Sr0.8Dy0.2O1.1/gallium nitride interface
functional: r²SCAN
remark: a learned potential made the glass
gate dielectric density: 5.049 g/cc
electronic contribution to the insulator's dielectric constant: 3.395

moissanite-6H (SiC)
functional: r²SCAN
remark: signs depend on the cell's orientation
EO coefficient r13: -0.30 pm/V
EO coefficient r51: -0.29 pm/V
EO coefficient r33: 0.28 pm/V

tantalum nitride (10-10) (P-62m) grown on Ba3P4(010) (Fdd2)
functional: r2SCAN+rVV10
remark: this method failed a lab check: work of separation
work of separation (WoS): 1.92 J/m^2

VSnSb (Fmmm, no. 69)
functional: r2SCAN + spin-orbit coupling
magnetocrystalline anisotropy constant: 0.25 MJ/m³
magnetocrystalline anisotropy (MCA): 0.098 meV per magnetic atom

B2 YbZn
functional: r²SCAN
ρ(300 K): 12.0 μΩ·cm

Ag3InAl2Se6 (I-4, no. 82)
functional: r2SCAN + spin-orbit coupling
remark: The undoped crystal's own electrons and holes change the coefficient by 10 μV/K or more up to 10¹⁸ per cm³ at 900 K, and the second set's often at heavier doping and lower temperature too. Those values hang on the gap, and on giving electrons and holes the same relaxation time. r2SCAN usually makes a gap too narrow. HSE06 gives these bands a gap of 1.75 eV
Seebeck coefficient at zero doping and 600 K with 1/τ(E) ∝ DOS(E): -1018 μV K⁻¹

SrRuOsO6 (P312, no. 149)
functional: r2SCAN shifted to the HSE06 gap
α_dir(589 nm): 41 per μm

Ca2IrSi2 (C2/m), 193Ir Mössbauer spectrum
functional: r²SCAN
quadrupole splitting (QS) at the Ir site: -1.93 mm/s
iridium electric field gradient (V_zz): -12.2 ×10²¹ V/m²
Ir quadrupolar asymmetry parameter η_Q: 0.42

Ca3V2Cu2P4 (P-3m1)
functional: r²SCAN
remark: The state that began with all its spins parallel has lost its moments, and lies 95 meV per spin above this order in r2SCAN, which is far less than parallel spins do in the model. So its spins don't follow the model, and none of these values can be relied on
Néel point: 548 K

MnNi2Au (I4/mmm, no. 139)
functional: r2SCAN + spin-orbit coupling
magnetocrystalline anisotropy (MCA): 0.19 meV per magnetic atom

La5Pb3P (P63/mcm, no. 193)
functional: r2SCAN + spin-orbit coupling
remark: The undoped crystal's own electrons and holes change the coefficient by 10 μV/K or more up to 10²⁰ per cm³ at 300 K, up to 10²¹ at 600 K and up to 10²¹ at 900 K, and the second set's often at heavier doping and lower temperature too. Those values, of which some even have their sign reversed, hang on the gap, and on giving electrons and holes the same relaxation time. r2SCAN can close a real gap
intrinsic S_cc(900 K): -4 μV K⁻¹

Cs2HgSnI4 (C2/m, no. 12)
functional: r2SCAN+rVV10
absolute value of eQV_zz/h at the mercury nucleus: 92.1 MHz
highest zero-field quadrupole resonance frequency of the Hg nuclei: 51.8 MHz

Pt4Au (R-3m, no. 166)
functional: r²SCAN
gold electric field gradient (V_zz): -1.09 ×10²¹ V/m²
Au quadrupolar asymmetry parameter η_Q: 0.00
absolute value of eQV_zz/h at the gold nucleus: 14.4 MHz
highest zero-field quadrupole resonance frequency of the Au nuclei: 7.19 MHz

Ni3IrTe8 (C2/m)
functional: r2SCAN+rVV10
iridium electric field gradient (V_zz): 9.36 ×10²¹ V/m²
Ir quadrupolar asymmetry parameter η_Q: 0.19
absolute value of eQV_zz/h at the iridium nucleus: 185 MHz
highest zero-field quadrupole resonance frequency of the Ir nuclei: 92.9 MHz

Cd4Al6O12S (I-43m, no. 217), at 300 kelvin
functional: r²SCAN
phonon frequency below which 50% of the heat is carried for a grain size of 100 nm: 62 cm⁻¹
phonon frequency below which 90% of the heat is carried for a grain size of 100 nm: 293 cm⁻¹

AuSn3Te4 (R3m, no. 160), 197Au Mössbauer resonance
functional: r2SCAN+rVV10
quadrupole splitting (QS) at the Au site: -0.51 mm/s
gold electric field gradient (V_zz): -4.83 ×10²¹ V/m²
Au quadrupolar asymmetry parameter η_Q: 0.00

Fe2Rh (Cmmm, no. 65)
functional: r2SCAN + spin-orbit coupling
local orbital moment on Rh for spin quantisation along the c axis: 0.064 μB
orbital contribution to the Rh magnetic moment with spins oriented along the a axis: 0.061 μB

MgP4O11 (P21/c, no. 14), n-type carriers
functional: HSE06 + spin-orbit coupling
S (300 K, doping 1e+18 cm⁻³): -418 μV K⁻¹
S (300 K, doping 1e+19 cm⁻³): -226 μV K⁻¹
S (300 K, doping 1e+20 cm⁻³): -75 μV K⁻¹

La6ReI10 (P-1, no. 2)
functional: r2SCAN+rVV10
ΔE_f: -1.46 eV/atom

YHfCo10 (Pmmm, no. 47)
functional: r2SCAN + spin-orbit coupling
magnetocrystalline anisotropy constant: 2.33 MJ/m³
magnetocrystalline anisotropy (MCA): 0.23 meV per magnetic atom
magnetic anisotropy field H_K: 5.2 T
hardness parameter κ: 1.53
theoretical maximum energy product: 250 kJ/m³

KNb3O8 (Cmcm, no. 63), W(Nb) center, 8f position, fractional coordinates 0, 0.37, 0.06, synthesis conditions most favouring the defect
functional: r2SCAN with HSE06 band edges
remark: further charges may be stable
E_form (E_F at midgap): -1.36 eV

Mn2NiAuN (P4/mmm, no. 123)
functional: r²SCAN
gold electric field gradient (V_zz): -6.83 ×10²¹ V/m²
Au quadrupolar asymmetry parameter η_Q: 0.00
absolute value of eQV_zz/h at the gold nucleus: 90.3 MHz
highest zero-field quadrupole resonance frequency of the Au nuclei: 45.2 MHz

Nb2Fe3Ir (R-3m, no. 166), 193Ir Mössbauer resonance
functional: r²SCAN
quadrupole splitting (QS) at the Ir site: -0.94 mm/s
iridium electric field gradient (V_zz): -6.12 ×10²¹ V/m²
Ir quadrupolar asymmetry parameter η_Q: 0.00

P63/mmc NiSb(0001) on P-62m Pd2Si(0001)
functional: r2SCAN+rVV10
remark: the work of separation and contact potential missed their lab checks
work of separation (WoS): 3.04 J/m^2